According to RPA@PBEsol//r²SCAN+rVV10, H$_2$O adsorbed on an α-cristobalite SiO$_2$(101) slab carrying 4.9 NH$_2$ per nm² (coverage 0.61 per nm², intact) (remark: not checked against measurements; the surface is metastable, as it has a lower form) has an adsorbate binding energy E$_b$ (more negative = stronger binding) of -0.44 eV.